| Formula | Symmetry | System | Method | Remark | Result |
|---|---|---|---|---|---|
| ErWB4 (erbium tungsten boride) | Pbam | (041) slab | r2SCAN | - | work function 4.18 eV |
| ThIr3B | Pm-3m | - | r2SCAN | - | computed band gap 0.00 eV |
| In4S3 | C2/m | temperature: 300 | derived from AMSET without the carriers' screening of phonons (r2SCAN's bands fitted to HSE06's, with spin-orbit coupling), and from the phonons' Boltzmann equation (r2SCAN) | - | peak figure of merit with holes at 600 K for the lattice scaled from 300 K 0.32 |
| AgSnSbSe3 | P3m1 | - | r2SCAN+rVV10 | - | net magnetic moment 0.00 μB per atom |
| BaSi2O5 | Pnma | - | DD-r2SCANH with spin-orbit coupling | - | computed band gap 8.82 eV |
| BeAl4Te7 | C2 | - | r2SCAN | - | net magnetic moment 0.00 μB per atom |
| MgSb2Te4 | R-3m | - | HSE06 | - | computed least direct gap 0.56 eV |
| GaAl(H2S)BrCl5·H2O | P21 | - | r2SCAN+rVV10 | - | bulk modulus 8 GPa |
| MgPdCu2AuBi | Cm | - | r2SCAN | - | volume 17.0 Å³ per atom |
| Rb4Ga4Ge19 (rubidium gallium germanide) | P-43n | (111) slab | r2SCAN | may be polar | surface energy 0.83 J/m² |
| HP-VPP | - | - | r2SCAN+U | - | largest atomic moment 0.73 μB; magnetisation 0.00 T; lead of parallel spins over the best other order -5 meV per magnetic atom |
| Li7V2O6F3 | C2/m | - | harmonic phonons (r2SCAN+U, with PBEsol+U's Born charges) | - | lowest optical phonon at Γ (negative if imaginary) by r2SCAN+U 145 cm⁻¹; highest phonon at Γ without the LO shift by r2SCAN+U 705 cm⁻¹; lowest phonon among the waves that double the cell (negative if imaginary) by r2SCAN+U 74 cm⁻¹; most imaginary phonon (negative, or 0 if there is none) by r2SCAN+U 0 cm⁻¹; top of the phonon spectrum by r2SCAN+U 789 cm⁻¹; mean phonon frequency by r2SCAN+U 372 cm⁻¹ |
| GeWO4 | Pna21 | - | r2SCANh | without LO-TO splitting | highest zone-center phonon frequency 1015 cm⁻¹ |
| Ca4ScN3 (calcium scandium nitride) | R-3m | - | r2SCAN | - | least plasma energy over polarisations 0.35 eV; ratio of the second-greatest to the greatest of the three principal plasma energies 1; share of sunlight that a flat surface absorbs 69 %; transmittance of daylight through a film 10 nm thick 71 %; plasmonic quality −ε1/ε2 at 633 nm 0.00; reflectance at 633 nm 18 % |
| Cu2TiO3 (copper titanium oxide) | Pmmn | - | r2SCAN+U+rVV10 | - | net magnetic moment 0.00 μB per atom |
| Ta2ZnC (tantalum zinc carbide) | P63/mmc | - | r2SCAN | - | bulk modulus 197 GPa |
| LiMnAg | P4/nmm | - | r2SCAN | - | largest atomic moment 4.00 μB; magnetisation 0.00 T; size of the spin polarisation at Fermi level 0.00 %; lead of parallel spins over the best other order -171.3 meV per magnetic atom |
| Zr3C2N | P-3m1 | - | r2SCAN | - | resistivity at 300 K of a square wire 8 nm wide in r2SCAN 28.0 μΩ cm |
| L10 PdZn (101) surface | - | - | r2SCAN | - | work function 4.73 eV |
| Ag2MgGeTe4 | I-4 | - | r2SCAN | - | lattice thermal conductivity in its best direction at 300 K by the Boltzmann equation in r2SCAN 1.04 W/(m K) |
| δ-manganese orthogermanate | - | - | Boltzmann equation in the hybrid HSE06 | - | share of the lattice thermal conductivity that is tunnelling between modes at 300 K by the Boltzmann equation in HSE06 7.00 %; mean width of the phonons, as a share of their frequency, at 300 K by the Boltzmann equation in HSE06 2.50 % |
| TaW2GeSi5 | P4/nmm | - | r2SCAN, with independent particles | - | film's extinction coefficient k at 365 nm 2.48; film's refractive index n at 365 nm 4.06 |
| WMo2O6 (tungsten molybdenum oxide) | P-31m | carriers: both | HSE06 with spin-orbit coupling where it matters, at 300 K | without spin-orbit coupling | density-of-states mass of the electrons in HSE06 4.47 mₑ; density-of-states mass of the holes in HSE06 2.47 mₑ |
| LiGa4GeO8 | F-43m | - | r2SCAN | - | density 5.55 g/cm³; energy above competing phases 158 meV/atom; cohesive energy 4.73 eV/atom; states at Fermi level 0.11 per eV per atom |